With r²SCAN+D3(BJ), we obtain for tetragonal In2AlPAs2 [I-4m2] a theoretical smallest direct gap of 1.209 eV.
Calculations on tetragonal InScN2 [P-4m2] (constrained to the InGaN2 lattice) with GW (G0W0 from PBE) yield a theoretical smallest direct gap of 3.211 eV.
Calculations on γ-CuBr [F-43m] (at 1 GPa) with B3LYP yield a theoretical smallest direct gap of 1.908 eV. As measured, CuBr (zinc blende, F-43m) at ambient pressure has a band gap of 2.91 eV (300 K).
Calculations on rock-salt BaS [Fm-3m] (+1% biaxial strain in the (001) plane, other dimensions held) with GW (G0W0 from PBE) yield a theoretical smallest direct gap of 3.726 eV. When unstrained BaS (NaCl structure, Fm-3m) is measured, the smallest direct gap is 3.94 eV (2 K, at X).